{"formula": "AgAu2In2", "sg": "#59", "xc": "r2SCAN", "V/N [Å³/atom]": 21.1}
{"formula": "Na2Y2HfS6", "sg": "#12", "xc": "HSE06", "calculated band-gap energy [eV]": 2.95}
{"formula": "Ca2Au3ZnSn4", "sg": "P-4m2", "xc": "r2SCAN", "plasma energy ħω_p [eV]": 4.36, "rms electron group velocity at EF [×10⁵ m/s]": 7.75, "ρ0 × λ [×10⁻¹⁶ Ω m²]": 21.5, "smallest intraband plasma frequency [eV]": 2.96, "largest principal plasma frequency [eV]": 4.91, "ρλ along the most favorable axis [×10⁻¹⁶ Ω m²]": 17.6}
{"formula": "RhPtCu6", "sg": "P4/mmm", "xc": "r2SCAN", "C_abs/V of a small sphere in water (400–700 nm) [μm²/μm³]": 17, "C_abs/V of a small sphere in water (700–1350 nm) [μm²/μm³]": 4.5}
{"formula": "NiTi6N3", "sg": "#11", "xc": "r2SCAN", "average Bader charge of Ni [e]": -1.75, "average Bader charge of Ti [e]": 1.25, "average Bader charge of N [e]": -1.92}
{"formula": "ZrFeNiSi2", "sg": "#119", "xc": "HSE06", "calculated band-gap energy [eV]": 0.00}
{"formula": "apatite-type NaSr3Y(PO4)3F", "sg": "#147", "xc": "r2SCAN", "distance between the nearest phosphorus and oxygen atoms [Å]": 1.53, "distance between the nearest yttrium and oxygen atoms [Å]": 2.37, "distance between the nearest strontium and fluorine atoms [Å]": 2.40, "distance between the nearest sodium and oxygen atoms [Å]": 2.42}
{"formula": "FeHfF6", "sg": "#2", "xc": "r2SCAN+U", "electron effective mass [m₀]": 24.00}
{"formula": "GdAlH6", "sg": "R-3m", "xc": "r2SCAN", "distance between the nearest aluminum and hydrogen atoms [Å]": 1.71, "distance between the nearest gadolinium and hydrogen atoms [Å]": 2.32}
{"formula": "YSc2HfP4", "sg": "P2/m", "xc": "r2SCAN", "interband contribution to ε2 at 0.5 eV": 2.2, "interband contribution to ε2 at 0.75 eV": 2.8, "interband contribution to ε2 at 1 eV": 4.6, "interband contribution to ε2 at 1.25 eV": 7.5, "interband contribution to ε2 at 1.5 eV": 8.0, "interband contribution to ε2 at 2 eV": 8.9}
{"formula": "Ba2InF8", "sg": "C2/m", "xc": "r2SCAN shifted to the HSE06 gap", "n∞": 1.65, "optical dielectric constant": 2.71, "refractive index at 589 nm": 2.00, "long-wavelength birefringence": 0.124, "birefringence value (Δn) at λ = 589 nm": 0.647, "absorption threshold for vertical transitions at α = 1 μm⁻¹ [eV]": 1.93}
{"formula": "VSb3(PO4)6", "sg": "R3", "xc": "r2SCAN+U", "μ0M [T]": 0.052}